cubic indium(III) oxide, nearest-neighbor Mo_In–Al_In pair, charge state +3, on the In site with 6 O neighbors at 2.18 Å and the In site with 6 O neighbors at 2.13–2.23 Å / DFT (r2SCAN) (remark: such values missed their lab check, which had only other elements) / initial-state In 3d core-level binding energy shift relative to the pristine crystal for an atom 2.8 Å from the defect center 1.17 eV / initial-state In 3d core-level binding energy shift relative to the pristine crystal for an atom 3.8 Å from the defect center 0.85 eV / initial-state In 3d core-level binding energy shift relative to the pristine crystal for an atom 4.0 Å from the defect center 1.19 eV / initial-state In 3d core-level binding energy shift relative to the pristine crystal for an atom 4.4 Å from the defect center 0.73 eV / initial-state In 3d core-level binding energy shift relative to the pristine crystal for an atom 4.6 Å from the defect center 0.75 eV